DFT results

α-cristobalite SiO2(101) surface with a single-silanol density of 4.9 nm⁻², reaction O-SiHMe(OEt)* + O3 → O-SiH(OEt)(OOOMe)* (oxidant's insertion; following O-H* + SiHMe(OEt)2 → O-SiHMe(OEt)* + EtOH; the grafted Si is bonded to one O of the surface), in-plane supercell area 1.63 nm² by transition-state theory on r2SCAN+rVV10 (remark: not checked against measurements; a lower path may exist; one determinant describes ozone poorly) => log10 of the rate constant of crossing the barrier in s⁻¹ (from the adsorbed state, 300 °C) 4.7, log10 of the rate constant of crossing the barrier in s⁻¹ (from the adsorbed state, 400 °C) 5.7